{"compound": "Si0.5Ge0.5(100)-(2×1), with one H on each dimer atom versus methylated amorphous SiO2 (a model of SiOCH), with 2.8 Si-CH3 and 1.4 OH per nm²", "system": "initial uptake of bis(ethylcyclopentadienyl)ruthenium with no inhibitor, precursor partial pressure 10 Pa", "method": "transition-state theory on r2SCAN+rVV10 (no better than guessing on published processes)", "remark": "this method missed its lab check on sticking probabilities; first steps on ideal surfaces, not a film's selectivity; one patch of a glass that a learned potential made; the limits are for a further step that takes 1 s or no time; the slab may have a lower form; this approach missed its lab check on selectivity; uptake on SiOCH may be too high", "lower bound on log₁₀ of the uptake rate on H-passivated SiGe relative to that on SiOCH (T = 150 °C)": -2.6, "log10 uptake rate ratio (H-terminated SiGe over SiOCH, 150 °C, upper bound)": 1.3}